Compound  Symmetry  Method  Result
rhombohedral ordered Sr<sub>0.25</sub>Ca<sub>0.75</sub>Mg<sub>2</sub>  #160  r2SCAN meta-GGA  elastic constant (C11) 61.9 GPa; elastic constant (C12) 16.6 GPa; elastic constant (C13) 12.5 GPa; elastic constant (C33) 65.6 GPa; elastic constant (C44) 18.3 GPa; elastic constant (C14) -5.5 GPa
orthorhombic La<sub>3</sub>Ga<sub>2</sub>Ge<sub>3</sub>  #63  r2SCAN meta-GGA  elastic constant (C11) 134 GPa; elastic constant (C12) 38.9 GPa; elastic constant (C13) 38.2 GPa; elastic constant (C22) 122 GPa; elastic constant (C23) 46.1 GPa; elastic constant (C33) 138 GPa